Calculated properties

At the r2SCAN+rVV10 level, the ligand transfer O* + NbF5 → O-NbF4* + F*, which hands F to a top Zr atom (originally bonded to 6 O) on m-ZrO2(-111), clean surface (1.33 nm² slab cell) shows a q_TS(Zr) of the reacting atom (Bader) of 2.72 e, a q_TS(O) of the reacting atom (Bader) of -1.15 e, a q_TS(Nb) of the reacting atom (Bader) of 3.00 e and a q_TS(F) of the reacting atom (Bader) of -0.73 e.